Calculated properties

Formula & Space group & System & Method & Remark & Result \\
\hline
Hg3Te2I2 & I213 & - & vdW-DF-cx & - & lowest optical phonon at the zone centre (negative if imaginary) 17.05 cm⁻¹ \\
LuCuOS & P4/nmm & at 5 GPa & DFT (PBEsol) & - & lowest optical phonon at the zone centre (negative if imaginary) 60.92 cm⁻¹; mean electronic relative permittivity 7.763; long-wavelength refractive index (mean over directions) 2.786 \\
Cu$_{2}$Ga$_{2}$Se$_{3}$Te & C2, #5 & shear strain of +1.2% between the [100] and [010] directions & hybrid DFT (HSE06) & - & mean distance to the nearest neighbour 2.455 Å; shortest distance from Ga to its first shell of neighbours 2.432 Å; longest distance from Ga to its first shell of neighbours 2.604 Å \\
CdZn$_{3}$Se$_{3}$Te & Cm, #8 & - & optB86b-vdW & doubtful: the gap is so narrow that the bands may be inverted & hole mass (harmonic mean over directions) 0.165 m_e \\
Y$_{2}$SH$_{4}$ & R$\bar{3}$m, #166 & - & PET-OMat-S+D3(BJ) (machine-learned potential) & - & energy of formation -1.16 eV/atom \\
ordered Ga$_{0.5}$Al$_{0.5}$Sb & Pmm2, #25 & - & vdW-DF2 & - & mean electron mass 0.03 m_e \\
RuRh$_{2}$Al$_{4}$ & Cmmm, #65 & - & PET-OMat-S (machine-learned potential) & - & bulk modulus 157 GPa \\
CaInCrF6 & P312 & on the lattice of CaInVF6 & PBEsol+DMFT & - & calculated band gap 2.69 eV \\